* FeSbSe (P2₁/c), (001)-plane biaxial strain: -2.4%: PET-OMat-S (machine-learned potential) elastic strain energy 20.54 meV per atom, ⟨σ_∥⟩ (tension positive) -7.781 GPa
* Cs₂Sb₂TeSe₃ (P1): SCAN computed band gap E_g 1.61 eV
* Sr10N4SeS3 (P1): HSE06 computed band gap E_g 1.62 eV
* PbPd₇P₂ (I4/mmm), (001)-plane biaxial strain: +1.2%: rSCAN computed band gap E_g 0.00 eV
* Al₃InNb₁₂ (Pmmm), -0.75% uniaxial strain parallel to [010]: SevenNet-l3i5 (machine-learned potential) elastic strain energy 0.525 meV per atom, longitudinal stress in uniaxial tension (+) or compression (−) -1.247 GPa
* LiYbAg2Sb2 (P-3m1), +3% biaxial strain in the (0001) plane: r²SCAN+SOC (remark: doubtful: the average over energy may be far from the value at the Fermi level itself, and can even change the other way) electronic density of states near the Fermi level (within about 0.2 eV) 1.739 states/eV per atom
* spinel In₂CdO₄ (Fd3̄m): DD-r²SCANH computed band gap E_g 3.13 eV
* Al₂Co₂IrFeTi₂ (P4̄m2): PBEsol+SOC net spin moment 0.11 Bohr magnetons per atom